Within LC-ωPBE-D3(BJ)/SMD//B3LYP-D4, acid attack by aqueous H₃O⁺ on the silicon nitride model cluster Si(NH₂)₃-NHSiH₃ with hydrolysis of its Si–N bond (3 extra explicit H2O, [etchant] = 1 M, associative pathway) (remark: this method missed its lab check) is found to have a Gibbs energy of the seventh transition state relative to the separated reactants (Si-N breaks, 25 °C) of -53.6 kJ/mol and a product-complex free energy at 25 °C, referenced to the free reactants of -113.3 kJ/mol. Within ωB97M-V/C-PCM//B3LYP-D4, F⁻-induced Si–N bond scission in Si(NH₂)F₂-NH₂ (a cluster representing silicon nitride) in water (3 extra explicit H2O, [etchant] = 1 M, associative pathway) (remark: this method missed its lab check) is found to have a Gibbs energy of the seventh transition state relative to the separated reactants (Si-N breaks, 25 °C) of 7.0 kJ/mol and a product-complex free energy at 25 °C, referenced to the free reactants of -65.9 kJ/mol. the aqueous cleavage of the Si-N bond of Si(NH2)3-N(CH3)SiH3 (a cluster model of SiCN) by acid hydrolysis with H3O⁺ (3 further explicit waters, etchant at 1 mol/L, associative path) was studied in PBE0-D3(BJ)/SMD//B3LYP-D4 (remark: this method missed its lab check), where its Gibbs energy of the seventh transition state relative to the separated reactants (Si-N breaks, 25 °C) equals -53.0 kJ/mol and its product-complex free energy at 25 °C, referenced to the free reactants equals -137.8 kJ/mol. F⁻-induced Si–N bond scission in Si(NH₂)F₂-NHSiH₃ (a cluster representing silicon nitride) in water (3 extra explicit H2O, [etchant] = 1 M, associative pathway) was studied in r²SCAN-D4/SMD//B3LYP-D4 (remark: this method missed its lab check), where its Gibbs energy of the seventh transition state relative to the separated reactants (Si-N breaks, 25 °C) equals 10.8 kJ/mol and its product-complex free energy at 25 °C, referenced to the free reactants equals -56.7 kJ/mol.